Simulation summary

| Crystal | Case | Theory | Remark | Result |
|---|---|---|---|---|
| amorphous oxide of In and Zn in the atomic ratio 5:1 | O atom (bonded to 4 In at 2.15 to 2.32 Å), defect-free quenched configuration #6 | r2SCAN | such values missed their lab check; a learned potential made the glass | ¹⁷O NMR quadrupolar coupling parameter C_Q 1.79 MHz; quadrupole asymmetry parameter η 0.57 |
| amorphous oxide of In and Ga in the atomic ratio 2:1 | O atom (bonded to 1 In and 3 Ga at 1.87 to 2.44 Å), defect-free quenched configuration #7 | HSE06 on r2SCAN geometries | such values missed their lab check; a learned potential made the glass | ¹⁷O NMR quadrupolar coupling parameter C_Q 2.45 MHz |
| amorphous oxide of In and Ga in the atomic ratio 1:2 | O atom (bonded to 1 In and 3 Ga; 2.52 Å from the defect) at an O vacancy holding two H (charge +2; as one H on metal and a hydroxyl; the missing O was bonded to 1 In and 2 Ga; nearest metals Ga at 1.9 Å, In at 2.2 Å, Ga at 2.5 Å, Ga at 2.8 Å and Ga at 3.6 Å) | LAK on r2SCAN geometries | such values missed their lab check; a learned potential made the glass; the sign means little, as η is near 1 | ¹⁷O NMR quadrupolar coupling parameter C_Q 1.78 MHz |
| amorphous oxide of Ga and Zn in the atomic ratio 1:2 | O atom (bonded to 1 Ga and 3 Zn at 1.88 to 2.13 Å), defect-free quenched configuration #3 | r2SCAN | such values missed their lab check; a learned potential made the glass | ¹⁷O NMR quadrupolar coupling parameter C_Q -3.06 MHz; quadrupole asymmetry parameter η 0.59 |
| amorphous In2O3 | O atom (bonded to 4 In; 3.63 Å from the defect) at an O vacancy (charge +2; the missing O was bonded to 3 In; nearest metals In at 2.0 Å, In at 2.1 Å, In at 2.2 Å, In at 3.4 Å and In at 3.6 Å) | r2SCAN | such values missed their lab check; a learned potential made the glass | ¹⁷O NMR quadrupolar coupling parameter C_Q -1.53 MHz; quadrupole asymmetry parameter η 0.11 |
| amorphous In-Zn oxide (In:Zn = 1:5) | O atom (bonded to 1 In and 3 Zn; 2.84 Å from the defect) at interstitial H (charge -1; as a hydroxyl; nearest metals Zn at 2.3 Å, Zn at 2.3 Å, Zn at 2.6 Å, In at 2.6 Å and In at 2.6 Å) | r2SCAN | such values missed their lab check; a learned potential made the glass; metals trap two of the electrons, and in HSE06 such forms are almost never as stable as charge +1 | ¹⁷O NMR quadrupolar coupling parameter C_Q -2.85 MHz; quadrupole asymmetry parameter η 0.36 |
| amorphous oxide of In and Zn in the atomic ratio 1:3 | O atom (bonded to 2 In and 2 Zn; 3.71 Å from the defect) at an O vacancy (charge +2; the missing O was bonded to 1 In and 3 Zn; nearest metals Zn at 2.3 Å, Zn at 2.3 Å, Zn at 2.5 Å, In at 2.5 Å and Zn at 3.1 Å) | HSE06 on r2SCAN geometries | such values missed their lab check; a learned potential made the glass; includes a lasting rearrangement of the glass; the sign means little, as η is near 1 | ¹⁷O NMR quadrupolar coupling parameter C_Q 2.40 MHz |
| amorphous mixed oxide of indium, gallium and zinc in the atomic proportions 1:4:1 | O atom (bonded to 3 Ga; to 3 Ga and 1 Zn without the defect; 2.11 Å from the defect) at interstitial H (charge -1; as a hydroxyl; nearest metals Zn at 2.3 Å, Ga at 2.3 Å, In at 2.5 Å, Ga at 2.8 Å and Ga at 3.0 Å) | HSE06 on r2SCAN geometries | such values missed their lab check; a learned potential made the glass; metals trap two of the electrons, and in HSE06 such forms are almost never as stable as charge +1 | ¹⁷O NMR quadrupolar coupling parameter C_Q 4.79 MHz |
| amorphous oxide of In and Ga in the atomic ratio 1:5 | O atom (bonded to 3 Ga at 1.85 to 1.98 Å), defect-free quenched configuration #7 | HSE06 on r2SCAN geometries | such values missed their lab check; a learned potential made the glass | ¹⁷O NMR quadrupolar coupling parameter C_Q 5.48 MHz |
| amorphous oxide of In and Ga in the atomic ratio 1:1 | O atom (bonded to 1 In and 2 Ga at 1.83 to 2.05 Å), defect-free quenched configuration #8 | r2SCAN | such values missed their lab check; a learned potential made the glass | ¹⁷O NMR quadrupolar coupling parameter C_Q 4.51 MHz; quadrupole asymmetry parameter η 0.18 |
| amorphous In-Zn oxide (In:Zn = 2:1) | O atom (bonded to 3 In; to 3 In and 1 Zn without the defect; 2.81 Å from the defect) at interstitial H (charge -1; as a hydroxyl; nearest metals Zn at 2.5 Å, Zn at 2.6 Å, Zn at 2.6 Å, In at 2.7 Å and In at 2.8 Å) | r2SCAN | such values missed their lab check; a learned potential made the glass; it may ionize in a larger cell; metals trap two of the electrons, and in HSE06 such forms are almost never as stable as charge +1 | ¹⁷O NMR quadrupolar coupling parameter C_Q 1.95 MHz; quadrupole asymmetry parameter η 0.16 |
| amorphous mixed oxide of indium, gallium and zinc in the atomic proportions 3:1:1 | O atom (bonded to 3 In; 3.56 Å from the defect) at an O vacancy (charge +2; the missing O was bonded to 1 In and 2 Ga; nearest metals Ga at 2.1 Å, Ga at 2.2 Å, In at 2.8 Å, In at 3.4 Å and In at 3.5 Å) | HSE06 on r2SCAN geometries | such values missed their lab check; a learned potential made the glass | ¹⁷O NMR quadrupolar coupling parameter C_Q 4.43 MHz |
| non-crystalline InGaZnO4 formed by cooling at 270 kelvin per picosecond | O atom (bonded to 3 In and 1 Zn; 3.85 Å from the defect) at an O vacancy with one H 4.6 Å away (charge +1; as H on metal; the missing O was bonded to 1 In and 3 Zn; the metals nearest to the vacant site are Zn at 1.9 Å, Zn at 2.3 Å, In at 2.6 Å, Zn at 2.9 Å and Ga at 3.2 Å) | r2SCAN | such values missed their lab check; a learned potential made the glass; includes a lasting rearrangement of the glass | ¹⁷O NMR quadrupolar coupling parameter C_Q 1.54 MHz; quadrupole asymmetry parameter η 0.38 |
| amorphous mixed oxide of indium, gallium and zinc in the atomic proportions 1:3:6 | O atom (bonded to 1 Ga and 2 Zn; 3.48 Å from the defect) at an O vacancy (charge 0; the missing O was bonded to 2 Ga and 2 Zn; nearest metals Ga at 1.5 Å, Zn at 1.6 Å, Zn at 2.3 Å, Ga at 2.7 Å and Ga at 3.5 Å) | LAK on r2SCAN geometries | such values missed their lab check; a learned potential made the glass; the sign means little, as η is near 1 | ¹⁷O NMR quadrupolar coupling parameter C_Q 4.19 MHz |
| amorphous In-Ga oxide (In:Ga = 3:1) | O atom (bonded to 4 In at 2.10 to 2.33 Å), defect-free, quenched sample 6 | HSE06 on r2SCAN geometries | such values missed their lab check; a learned potential made the glass | ¹⁷O NMR quadrupolar coupling parameter C_Q 1.64 MHz |
| amorphous mixed oxide of indium, gallium and zinc in the atomic proportions 3:2:1 | O atom (bonded to 2 In and 1 Ga; 3.37 Å from the defect) at an O vacancy (charge 0; the missing O was bonded to 1 In, 1 Ga and 2 Zn; nearest metals In at 1.7 Å, Zn at 1.9 Å, Zn at 2.2 Å, Ga at 2.6 Å and In at 3.6 Å) | LAK on r2SCAN geometries | such values missed their lab check; a learned potential made the glass; includes a lasting rearrangement of the glass | ¹⁷O NMR quadrupolar coupling parameter C_Q 3.09 MHz |
| amorphous mixed oxide of indium, gallium and zinc in the atomic proportions 2:1:3 | O atom (neighbours Zn at 1.85 Å (which has 3 O), Zn at 1.93 Å (4 O), In at 2.07 Å (5 O); 3.37 Å from the defect) at an O vacancy (charge +2; the missing O was bonded to 1 Ga and 3 Zn; nearest metals Zn at 2.3 Å, Zn at 2.4 Å, Zn at 2.6 Å, Ga at 3.0 Å and Zn at 3.4 Å) | LAK on r2SCAN geometries | such values missed their lab check; a learned potential made the glass | ¹⁷O NMR quadrupolar coupling parameter C_Q 4.37 MHz; quadrupole asymmetry parameter η 0.30 |
| amorphous mixed oxide of indium, gallium and zinc in the atomic proportions 2:3:1 | O atom (bonded to 2 In and 1 Ga at 1.88 to 2.14 Å), defect-free quenched configuration #4 | r2SCAN | such values missed their lab check; a learned potential made the glass | ¹⁷O NMR quadrupolar coupling parameter C_Q 6.24 MHz; quadrupole asymmetry parameter η 0.34 |
| amorphous oxide of Ga and Zn in the atomic ratio 1:5 | O atom (bonded to 4 Zn at 1.92 to 2.03 Å), defect-free quenched configuration #3 | HSE06 on r2SCAN geometries | such values missed their lab check; a learned potential made the glass | ¹⁷O NMR quadrupolar coupling parameter C_Q 1.71 MHz |
| amorphous In-Zn oxide (In:Zn = 1:2) | O atom (bonded to 1 In and 3 Zn; 3.50 Å from the defect) at an O vacancy holding one H (charge -1; as H on metal; the missing O was bonded to 4 Zn; nearest metals Zn at 1.6 Å, Zn at 1.6 Å, Zn at 1.8 Å, Zn at 2.1 Å and Zn at 3.3 Å) | LAK on r2SCAN geometries | such values missed their lab check; a learned potential made the glass; it may ionize in a larger cell; metals trap two of the electrons, and in HSE06 such forms are almost never as stable as charge +1 | ¹⁷O NMR quadrupolar coupling parameter C_Q 1.36 MHz |
| non-crystalline Ga2O3 | O atom (bonded to 3 Ga; 3.45 Å from the defect) at an O vacancy holding two H (charge +2; as one H on metal and a hydroxyl; the missing O was bonded to 3 Ga; nearest metals Ga at 1.9 Å, Ga at 2.3 Å, Ga at 2.5 Å, Ga at 2.7 Å and Ga at 2.9 Å) | LAK on r2SCAN geometries | such values missed their lab check; a learned potential made the glass | ¹⁷O NMR quadrupolar coupling parameter C_Q 5.02 MHz |
| amorphous mixed oxide of indium, gallium and zinc in the atomic proportions 1:1:2 | O atom (bonded to 3 In; 3.31 Å from the defect) at an O vacancy with one H 2.4 Å away (charge -1; as H on metal; the missing O was bonded to 1 In, 1 Ga and 2 Zn; the metals nearest to the vacant site are Zn at 1.5 Å, Zn at 1.6 Å, In at 2.0 Å, Ga at 3.0 Å and Ga at 3.6 Å) | LAK on r2SCAN geometries | such values missed their lab check; a learned potential made the glass; it may ionize in a larger cell; metals trap two of the electrons, and in HSE06 such forms are almost never as stable as charge +1; includes a lasting rearrangement of the glass | ¹⁷O NMR quadrupolar coupling parameter C_Q 3.09 MHz |
| amorphous Ga-Zn oxide (Ga:Zn = 5:1) | O atom (bonded to 3 Ga; 3.35 Å from the defect) at an O vacancy holding one H (charge +1; as H on metal; the missing O was bonded to 2 Ga and 1 Zn; nearest metals Ga at 2.0 Å, Ga at 2.0 Å, Zn at 2.6 Å, Ga at 3.1 Å and Ga at 3.3 Å) | HSE06 on r2SCAN geometries | such values missed their lab check; a learned potential made the glass | ¹⁷O NMR quadrupolar coupling parameter C_Q 5.24 MHz |
| amorphous mixed oxide of indium, gallium and zinc in the atomic proportions 1:1:4 | O atom (bonded to 2 In and 2 Zn; 2.52 Å from the defect) at interstitial H (charge -1; as H on metal; nearest metals Zn at 1.9 Å, In at 1.9 Å, Zn at 2.2 Å, Zn at 2.5 Å and Zn at 3.2 Å) | r2SCAN | such values missed their lab check; a learned potential made the glass; usually not the lowest form at this charge; includes a lasting rearrangement of the glass | ¹⁷O NMR quadrupolar coupling parameter C_Q -1.89 MHz; quadrupole asymmetry parameter η 0.29 |
| amorphous In-Ga-Zn oxide (In:Ga:Zn = 1:2:1) | O atom (bonded to 2 Ga and 1 Zn; 3.71 Å from the defect) at interstitial H (charge +1; as a hydroxyl; nearest metals Ga at 2.3 Å, Ga at 2.6 Å, In at 2.7 Å, Ga at 2.8 Å and In at 3.0 Å) | HSE06 on r2SCAN geometries | such values missed their lab check; a learned potential made the glass | ¹⁷O NMR quadrupolar coupling parameter C_Q 5.53 MHz |
| amorphous oxide of In and Zn in the atomic ratio 1:1 | O atom (bonded to 3 In and 1 Zn at 1.92 to 2.28 Å), defect-free quenched configuration #7 | r2SCAN | such values missed their lab check; a learned potential made the glass | ¹⁷O NMR quadrupolar coupling parameter C_Q 1.21 MHz; quadrupole asymmetry parameter η 0.85 |
| amorphous In-Ga-Zn oxide (In:Ga:Zn = 1:3:2) | O atom (neighbours Ga at 1.94 Å (which has 4 O), Zn at 1.98 Å (4 O), Ga at 1.99 Å (6 O); 2.19 Å from the defect) at an O vacancy (charge 0; the missing O was bonded to 3 Ga; nearest metals Ga at 1.6 Å, Ga at 2.5 Å, Zn at 2.6 Å, Ga at 2.6 Å and Ga at 3.3 Å) | HSE06 on r2SCAN geometries | such values missed their lab check; a learned potential made the glass | ¹⁷O NMR quadrupolar coupling parameter C_Q -3.91 MHz; quadrupole asymmetry parameter η 0.39 |
| amorphous oxide of Ga and Zn in the atomic ratio 1:1 | O atom (bonded to 1 Ga and 2 Zn; 3.53 Å from the defect) at interstitial H (charge -1; as H on metal; nearest metals Zn at 1.6 Å, Zn at 1.8 Å, Ga at 3.1 Å, Ga at 3.2 Å and Zn at 3.3 Å) | LAK on r2SCAN geometries | such values missed their lab check; a learned potential made the glass; usually not the lowest form at this charge | ¹⁷O NMR quadrupolar coupling parameter C_Q 4.48 MHz |
| amorphous mixed oxide of indium, gallium and zinc in the atomic proportions 5:1:6 | O atom (bonded to 2 In, 1 Ga and 1 Zn; to 1 In, 1 Ga and 1 Zn without the defect; 3.23 Å from the defect) at interstitial H (charge -1; as a hydroxyl; nearest metals In at 2.6 Å, In at 2.6 Å, In at 2.6 Å, Ga at 2.7 Å and Zn at 2.9 Å) | HSE06 on r2SCAN geometries | such values missed their lab check; a learned potential made the glass; it may ionize in a larger cell; metals trap two of the electrons, and in HSE06 such forms are almost never as stable as charge +1; includes a lasting rearrangement of the glass | ¹⁷O NMR quadrupolar coupling parameter C_Q 2.51 MHz |
| amorphous Ga-Zn oxide (Ga:Zn = 2:1) | O atom (bonded to 2 Ga and 2 Zn; 3.07 Å from the defect) at an O vacancy (charge 0; the missing O was bonded to 2 Ga and 1 Zn; nearest metals Zn at 1.3 Å, Ga at 1.6 Å, Ga at 2.8 Å, Ga at 3.2 Å and Ga at 3.5 Å) | HSE06 on r2SCAN geometries | such values missed their lab check; a learned potential made the glass; includes a lasting rearrangement of the glass | ¹⁷O NMR quadrupolar coupling parameter C_Q -4.05 MHz |
| amorphous mixed oxide of indium, gallium and zinc in the atomic proportions 2:1:2 | O atom (bonded to 1 In and 2 Zn; 3.83 Å from the defect) at an O vacancy with one H 2.3 Å away (charge -1; as H on metal; the missing O was bonded to 2 In and 1 Zn; the metals nearest to the vacant site are In at 1.6 Å, In at 1.8 Å, Zn at 2.3 Å, Zn at 2.8 Å and Zn at 3.3 Å) | LAK on r2SCAN geometries | such values missed their lab check; a learned potential made the glass; metals trap two of the electrons, and in HSE06 such forms are almost never as stable as charge +1 | ¹⁷O NMR quadrupolar coupling parameter C_Q 4.41 MHz |